Computed values

According to DFT-PBE, SnMnCaO4 in No. 74 (+1% uniaxial strain along [100]) has a calculated E_gap of 0.00 eV.

At the DFT-PBEsol level, PbZn4Se5 in I4/mmm shows a calculated E_gap of 0.00 eV.

According to r2SCAN+rVV10, Cd3SeTe2 in Imm2 (-0.75% biaxial strain in the (010) plane) has a calculated E_gap of 0.96 eV.

At the HSE06@PBE level, ZnCdMgO3 in No. 156 (-3% biaxial strain in the (0001) plane, other dimensions held) shows a calculated E_gap of 2.95 eV.

At the HSE06@PBE level, BaSrHfZrO6 in R-3m (+2% uniaxial strain along [1-100]) shows a calculated E_gap of 5.16 eV.

According to DFT-PBE, MnTa4S8 in No. 194 (+1.2% biaxial strain in the (0001) plane) has a calculated E_gap of 0.00 eV. When unstrained MnTa4S8 (P63/mmc) is measured, the band gap is 0 eV (metallic, no gap).

According to DFT-PBEsol, AlNaTe2 in No. 140 has a calculated E_gap of 1.23 eV.

At the vdW-DF2 level, Co7Ge2Si2 in No. 156 shows a calculated E_gap of 0.00 eV.

According to rev-vdW-DF2, brookite TiO2 in Pbca (+1.2% biaxial strain in the (001) plane) has a calculated E_gap of 2.26 eV. Experiment gives unstrained TiO2 (brookite, Pbca) a band gap of 3.0 eV.

According to DFT-r2SCAN, ordered Sn0.5Ge0.5Te2 in No. 36 (+0.75% biaxial strain in the (010) plane) has a calculated E_gap of 0.00 eV.

At the DFT-PBE level, AlB5N6 in No. 8 shows a calculated E_gap of 4.61 eV.

According to DFT-r2SCAN, ordered MgSe0.8Te0.2 in No. 119 has a calculated E_gap of 2.44 eV.